Computed values

Crystal & Space group & Theory & Remark & Formation energy referenced to the Pm phases of InAl3AsSb3 and InAl3PSb3 [meV/atom] \\
\hline
In2Al6AsPSb6 & #8 & DFT (LDA) & doubtful: it includes the strain energy of another functional's geometry & 0.137 \\